| compound | symmetry | theory | strongest infrared line [cm-1] | strongest infrared line's intensity [km/mol] | total infrared intensity [km/mol] | highest polar longitudinal frequency [cm-1] |
|---|---|---|---|---|---|---|
| ZnAlSbTe | No. 160 | r²SCAN+rVV10 and r²SCAN | 324 | 334 | 781 | 337 |
| Ba2AuP | No. 225 | r²SCAN+rVV10 and r²SCAN | 148 | 2495 | 2512 | 213 |
| Ca2ZnSnO5 | No. 36 | DFT-r2SCAN | 350 | 633 | 5763 | 694 |
| Ca3SnF2 | No. 63 | DFT-r2SCAN | 310 | 781 | 2888 | 407 |